1. beta-beryllium oxide: GW (G₀W₀@PBEsol) calculated minimum direct band gap 9.988 eV; vs measured: BeO (P63mc): band gap 10.6 eV